Formula; System; Theory; Remark; Result
amorphous SiO₂ with 4.1 OH/nm²; "band of the Si-O stretch of OH bonded to Si (mixed with the bend of OH bonded to Si; motion of the slab's own bonds; the higher in wavenumber of 2 such; one mode per cell) at the reacting site after the step O-H* + Si(nPr)Cl3 → O-Si(nPr)Cl2* + HCl, lateral cell size 1.5 nm²"; rev-vdW-DF2; "not checked against measurements; one small patch, and a learned potential made the glass; the product may have lower forms"; I_IR per cell (E ⊥ surface) 2.4 km/mol
H-terminated Si(100)-(2×1) (one H per dimer atom); "band of the O-C stretch of CH3 bonded to O (mixed with the symmetric Hf-O stretch of O bonded to C and Hf; the higher in wavenumber of 2 such; one mode per cell) at the reacting site after the step Si-H* + Hf(OMe)4 → Si-Hf(OMe)3* + MeOH, lateral cell size 1.2 nm²"; PBEsol; "not checked against measurements; the product may have lower forms"; I_IR per cell (E ⊥ surface) 97 km/mol
amorphous InGaZnO₄ with 6.9 OH/nm²; band of the bend of OH bonded to Ga and In (one mode per cell) at the reacting site after the step O-HfCl3* + H2O → O-HfCl2(OH)* + HCl (earlier: HfCl4 binds at O-H and loses Cl as HCl), lateral cell size 1.2 nm²; PBEsol; "not checked against measurements; one small patch, and a learned potential made the glass; other bonds also changed, which the equation doesn't show; the product may have lower forms; rough, from few k-points"; integrated IR absorption intensity per cell, summed over both in-plane polarisations 89 km/mol